{"compound": "Sc₆As₂PS₃", "space_group": "C2/m", "method": "PET-OMAD-S (machine-learned potential)", "volume [Å³/atom]": 18.2}
{"compound": "Zn₅S₃Te₂", "space_group": "C2", "method": "PBEsol", "mean electronic relative permittivity": 7.461, "long-wavelength refractive index (mean over directions)": 2.731}
{"compound": "Au₃BaSi", "space_group": "Pm3̄m", "method": "HSE06", "remark": "doubtful: the k-mesh, or the interpolation on it, may be too coarse", "density of states within about 0.2 eV of the Fermi level [states/eV per atom]": 0.328}
{"compound": "LuYH₄S₄Cl₂", "space_group": "Pm", "method": "PBEsol", "highest zone-centre vibration of the computed cell [cm⁻¹]": 2542, "energy of mixing from LuH2S2Cl and YH2S2Cl in the P21/m structure [meV/atom]": 0.963}
{"compound": "Ge₂N₂O", "space_group": "I4/mmm", "method": "HSE06", "remark": "doubtful", "calculated smallest direct gap [eV]": 1.736}
{"compound": "Ba₃SrAsBiO", "space_group": "Imm2", "method": "HSE06", "highest zone-centre vibration of the computed cell [cm⁻¹]": 269.2, "energy of mixing from Sr4AsBiO and Ba4AsBiO in the I4mm structure [meV/atom]": -11.46}
{"compound": "Ir2Ni", "space_group": "P-3m1", "system": "+1% uniaxial strain along [11-20]", "method": "HISS", "density of states within about 0.2 eV of the Fermi level [states/eV per atom]": 0.430, "spin polarisation near the Fermi level [%]": 14.20, "largest spin moment on one atom [μB]": 1.376, "energy relative to the unstrained cell [meV/atom]": 2.270, "uniaxial stress, positive in tension [GPa]": 5.173}
{"compound": "Rb4K2OTe2", "space_group": "I4/mmm", "method": "r2SCAN+D3(BJ)-ATM", "formation energy [eV/atom]": -1.22}